Computed values

Task: estimate the r2SCAN molecular dynamics result for one impact of a neutral 5 eV Cl atom on clean monoclinic HfO2(-111) surface (incident along the normal, aimed at a point 0.1 Å from the highest Hf atom, on a line that passes 1.69 Å from O at the top and 0.10 Å from Hf 0.9 Å below the top, slab at 0 K, depths below the host's highest atom, negative above it) (remark: one trajectory, not a mean).
Answer: kinetic energy of the projectile at t = 1.3 fs 5.09 eV, kinetic energy of the projectile at t = 13.2 fs 5.21 eV, kinetic energy of the projectile at t = 24.9 fs 5.54 eV, kinetic energy of the projectile at t = 36.2 fs 5.86 eV, kinetic energy of the projectile at t = 51 fs 0.62 eV and kinetic energy of the projectile at t = 53.2 fs 0.05 eV

Task: estimate the ωB97M-V//r2SCAN+rVV10 result for CHF3 adsorbed on Si0.5Ge0.5(100)-(2×1), with one Cl on each dimer atom (coverage 0.82 per nm², intact) (remark: not checked against measurements; one random arrangement of the alloy).
Answer: E_ads (negative for stable adsorption) -0.19 eV